First-principles data

[DFT (PBEsol)] AlCoFe2Sc2 (space group No. 12), (100)-plane biaxial strain: -2%: distance from cobalt to the furthest atom in its first coordination sphere = 2.473 Å, ε_⊥ (normal to the (100) plane) = 2.114 %
[r2SCAN meta-GGA] BeCd2HgMg2Te6 (space group No. 6): electron band mass = 0.15 m0
[DFT (PBEsol)] Hf3Ta5 (space group No. 123), at the lattice parameters of Ta5Nb3: density of states N(E) averaged over approximately E_F ± 0.2 eV = 1.451 states/eV per atom
[rVV10] C16H20S2 (space group No. 2) (remark: doubtful: the cell isn't fully relaxed): volume = 9.1 Å³/atom
[r2SCAN+D4] C6H8P2O4S (space group No. 11): ΔE_f = -0.33 eV per atom
[r2SCAN meta-GGA] CoHf4Zr (space group No. 123), uniaxial strain ε = +1.2% along [001]: volume = 20.1 Å³/atom
[r2SCAN meta-GGA] Ba2LaO6Sb (space group No. 225), at the lattice parameters of Ba2DySbO6: electron band mass = 0.54 m0
[revTPSS] AlNi7 (space group No. 225): magnetic moment = 0.39 Bohr magnetons per atom
[LAK] Bi2Mg4N (space group No. 139): density of states N(E) averaged over approximately E_F ± 0.2 eV = 0.352 states/eV per atom
[MACE-MPA-0 (machine-learned potential)] IrMn3RhSe8 (space group No. 8), at a pressure of 1 GPa (remark: not the ground state): volume = 21.8 Å³/atom
[HSE06 hybrid DFT] Ca2O4Sn (space group No. 139): ρ_calc = 4.543 g/cm^3, ⟨d_NN⟩ = 2.064 Å, lattice constant a = 4.007 Å, cell length c = 11.97 Å, mean distance between the tin site and the 6 closest atoms = 2.015 Å
[CHGNet 0.3.0 (machine-learned potential)] Cu2GaMnSe4 (space group Fmm2): volume = 22.4 Å³/atom
[revTPSS] As2Hf6Pb (space group No. 143): density of states N(E) averaged over approximately E_F ± 0.4 eV = 0.520 states/eV per atom
[HSE06 hybrid DFT] MgNiPt2 (space group No. 123), antiferromagnetic order between adjacent (001) planes: calculated E_gap = 0.00 eV
[TPSS] BaNiSn3 (space group No. 107): density of states N(E) averaged over approximately E_F ± 0.2 eV = 0.375 states/eV per atom
[PET-OMat-S (machine-learned potential)] NbFe3Te4 (space group P-43m): volume = 26.3 Å³/atom
[rev-vdW-DF2] AtBr3Si (space group No. 31): orientationally averaged effective hole mass (harmonic average) = 1.271 m0
[r2SCAN meta-GGA] F6PbSr (space group No. 148): calculated lowest direct bandgap = 3.604 eV
[r2SCAN+D3(BJ)] Zr4N4BrClI2 (space group Aem2): ΔE_f = -1.95 eV per atom
[MVS] O6Sr3W (space group No. 12), ε_biax = +2% in the (010) plane, all other strains zero: calculated E_gap = 3.59 eV
[PET-OMAD-S (machine-learned potential)] TiRh4Al5 (space group P4/mmm) (remark: without LO-TO splitting): highest optical phonon frequency at Γ = 385 1/cm
[HSE06 hybrid DFT] Ag3NbSeTe3 (space group No. 160): calculated lowest direct bandgap = 2.205 eV, orientationally averaged effective hole mass (harmonic average) = 0.477 m0
[r2SCAN meta-GGA] BaLaN5Ti2 (space group No. 123), under uniaxial strain of +1.5% in the [001] direction, other dimensions fixed: ⟨d_NN⟩ = 2.155 Å, minimum first-shell coordination distance d_min of N = 1.919 Å, distance from nitrogen to the furthest atom in its first coordination sphere = 2.052 Å
[HSE06+D3(BJ)] C12H8AgN5Se3 (space group C2): calculated E_gap = 1.27 eV
[r2SCAN meta-GGA] InRuO3 (space group Pnma), on the lattice of YRuO3: magnetic moment = 0.20 Bohr magnetons per atom
[r2SCAN+D3(BJ)] C18H4Cl4As4S4 (space group P-1): electron band mass = 2.91 m0
[HSE06+D3(BJ)] Cl4SW (space group No. 2): calculated lowest direct bandgap = 2.778 eV, median optical transition energy = 6.290 eV
[r2SCAN meta-GGA] CuNiO3SeSr2 (space group No. 129): ΔE_f = -1.88 eV per atom
[PET-OMAD-S (machine-learned potential)] As2Ga5P2Sb (space group No. 160): shear modulus (VRH average) = 35.91 GPa, VRH Young's modulus = 90.98 GPa, stiffness matrix element C11 = 118.2 GPa, stiffness matrix element C12 = 41.28 GPa, stiffness matrix element C13 = 33.66 GPa, stiffness matrix element C33 = 131.8 GPa
[DFT (PBEsol)] NiTi2Zn5 (space group No. 139): volume = 13.6 Å³/atom
[GAM] Fe3NiSi4 (space group R3): ΔE_f = -0.88 eV per atom
[r2SCAN meta-GGA] Ag4Au4Pt (space group No. 139): volume = 17.1 Å³/atom